First-principles data

H interstitial in amorphous In-Sn-Zn-O (In:Sn:Zn = 3:1:2) by r²SCAN (remark: a learned potential made the glass; the activation energy is too high, to judge by measurements on In-Ga-Zn oxides) → SD across samples of the long-range migration barrier (from the deepest site), charge +1 0.08 eV